Computed values

formula  space group  system  theory  remark  energy relative to the P-1 order with 67% unlike pairs [meV/atom]
GaAl₂Zn₃Au₃Ti₃  P1̄  P1̄ ordering, 56% unlike pairs  HSE  doubtful: it includes the strain energy of another functional's geometry  -0.882